First-principles data

GGA-PBEsol run on Cu6TiWSe8 (space group F-43m) finished: calculated bandgap = 0.85 eV
PET-OMat-S (machine-learned potential) run on PtCo2Fe3Mn2 (space group No. 12) (remark: without LO-TO splitting) finished: highest optical phonon frequency at Γ = 305 cm-1